Calculated properties

With MACE-MPA-0 (machine-learned potential), we obtain for TaNbSnO$_6$ (C2, monoclinic) a Voigt–Reuss–Hill shear modulus of 43.73 GPa, a Young's modulus (Voigt–Reuss–Hill average) of 113.3 GPa, a largest normal-mode wavenumber at the simulation cell's Brillouin-zone center of 841.7 cm^-1, a formation energy referenced to the C2/c phases of Ta$_2$SnO$_6$ and Nb$_2$SnO$_6$ of 0.915 meV atom⁻¹, a ν (Hill average) of 0.295 and a longitudinal acoustic velocity (polycrystalline average) of 4.762 km/s.
Calculations on AgAlSiTeSe$_3$ (P1, triclinic) with HSE06 yield a Voigt–Reuss–Hill shear modulus of 18.80 GPa, a Young's modulus (Voigt–Reuss–Hill average) of 47.38 GPa, a formation energy referenced to the I-4 phases of AgAlSiTe$_4$ and AgAlSiSe$_4$ of 9.281 meV atom⁻¹, a ν (Hill average) of 0.260, a longitudinal acoustic velocity (polycrystalline average) of 3.504 km/s and a transverse sound velocity v$_t$ of the polycrystalline aggregate of 1.995 km/s.
Calculations on Pt$_5$Ag$_3$ (Cmmm, orthorhombic) with MACE-MPA-0 (machine-learned potential) yield a Voigt–Reuss–Hill shear modulus of 50.82 GPa, a Young's modulus (Voigt–Reuss–Hill average) of 137.8 GPa and a ν (Hill average) of 0.356.
Calculations on Sr2ZrMnO6 (Fm-3m) with r2SCAN (remark: not the ground state) yield a Voigt–Reuss–Hill shear modulus of 109.6 GPa, a Young's modulus (Voigt–Reuss–Hill average) of 273.6 GPa, an elastic stiffness constant C$_{11}$ of 357.5 GPa, an elastic stiffness constant C$_{12}$ of 93.29 GPa, an elastic stiffness constant C$_{44}$ of 96.68 GPa and a maximum local spin moment of 2.596 μ_B.
Calculations on CaNi$_2$Ga$_2$ (I4/mmm, tetragonal) with MACE-MPA-0 (machine-learned potential) yield a Voigt–Reuss–Hill shear modulus of 27.97 GPa, a Young's modulus (Voigt–Reuss–Hill average) of 74.44 GPa, an elastic stiffness constant C$_{11}$ of 107.1 GPa, an elastic stiffness constant C$_{12}$ of 38.76 GPa, an elastic stiffness constant C$_{13}$ of 66.64 GPa and an elastic stiffness constant C$_{33}$ of 110.5 GPa.
With PET-OMat-S (machine-learned potential), we obtain for Ag$_4$Si (P-42$_1$c, tetragonal) a Voigt–Reuss–Hill shear modulus of 30.32 GPa, a Young's modulus (Voigt–Reuss–Hill average) of 79.55 GPa, an elastic stiffness constant C$_{11}$ of 93.61 GPa, an elastic stiffness constant C$_{12}$ of 52.08 GPa, an elastic stiffness constant C$_{13}$ of 58.57 GPa and an elastic stiffness constant C$_{33}$ of 113.2 GPa.
Calculations on Ca$_2$ZrSnN$_4$ (P2/m, monoclinic) with MACE-MPA-0 (machine-learned potential) yield a Voigt–Reuss–Hill shear modulus of 97.54 GPa, a Young's modulus (Voigt–Reuss–Hill average) of 240.2 GPa, a ν (Hill average) of 0.231, a longitudinal acoustic velocity (polycrystalline average) of 7.231 km/s, a transverse sound velocity v$_t$ of the polycrystalline aggregate of 4.277 km/s and a Debye temperature from elastic constants of 592.8 K.
Calculations on Nb$_4$CoAg$_2$ (Cmmm, orthorhombic) with PET-OMat-S (machine-learned potential) yield a Voigt–Reuss–Hill shear modulus of 58.42 GPa, a Young's modulus (Voigt–Reuss–Hill average) of 155.6 GPa, a largest normal-mode wavenumber at the simulation cell's Brillouin-zone center of 306.1 cm^-1, a formation energy referenced to the P6/mmm phases of Nb$_4$Co$_3$ and Nb$_4$Ag$_3$ of 59.86 meV atom⁻¹, a ν (Hill average) of 0.332 and a longitudinal acoustic velocity (polycrystalline average) of 5.065 km/s.
With SevenNet-l3i5 (machine-learned potential), we obtain for CaRuPb$_2$O$_6$ (P2$_1$/c, monoclinic) a Voigt–Reuss–Hill shear modulus of 34.15 GPa, a Young's modulus (Voigt–Reuss–Hill average) of 92.26 GPa, a largest normal-mode wavenumber at the simulation cell's Brillouin-zone center of 606.5 cm^-1, a ν (Hill average) of 0.351, a longitudinal acoustic velocity (polycrystalline average) of 4.432 km/s and a transverse sound velocity v$_t$ of the polycrystalline aggregate of 2.125 km/s.
Calculations on AgZnGa (P3m1) with PET-MAD-S 1.6 (machine-learned potential) yield a Voigt–Reuss–Hill shear modulus of 14.24 GPa, a Young's modulus (Voigt–Reuss–Hill average) of 40.28 GPa, an elastic stiffness constant C$_{11}$ of 89.56 GPa, an elastic stiffness constant C$_{12}$ of 71.31 GPa, an elastic stiffness constant C$_{13}$ of 66.07 GPa and an elastic stiffness constant C$_{33}$ of 128.6 GPa.
Calculations on InGa$_2$Te$_3$ (Cm, monoclinic) with PET-OMat-S+D3(BJ) (machine-learned potential) yield a Voigt–Reuss–Hill shear modulus of 13.60 GPa, a Young's modulus (Voigt–Reuss–Hill average) of 34.14 GPa and a ν (Hill average) of 0.256.
Calculations on MgMnAu$_2$ (P4/mmm, tetragonal) with MACE-MPA-0 (machine-learned potential) yield a Voigt–Reuss–Hill shear modulus of 30.14 GPa, a Young's modulus (Voigt–Reuss–Hill average) of 81.69 GPa, an elastic stiffness constant C$_{11}$ of 112.8 GPa, an elastic stiffness constant C$_{12}$ of 87.43 GPa, an elastic stiffness constant C$_{13}$ of 85.45 GPa and an elastic stiffness constant C$_{33}$ of 105.0 GPa.